Simulation summary

GGA-PBEsol predicts that the band of the scissor of NH2 bonded to Hf and Si (mixed with the scissor of NH2 bonded to Si; one mode per cell) at the reacting site after the step N-H* + Hf(NMe2)4 → N-Hf(NMe2)3* + HNMe2 on β-Si3N4(10-10) functionalized with NH2 at 4.5/nm² and NH at 4.5/nm² (supercell cross-section 1.3 nm²) (remark: not checked against measurements; the product may have lower forms) has an I_IR per cell (E ⊥ surface) of 0.9 km/mol.

RPBE predicts that a single Os adatom on bare tetragonal W2N(001), of the β-Mo2N type (remark: the same calculation in r2SCAN+rVV10 missed its lab check on barriers; the adatom is metastable, as it's lower once it enters or rearranges the surface; the surface is metastable, as it has a lower form) has an E_a for hopping along the fast-diffusion direction of 1.408 eV.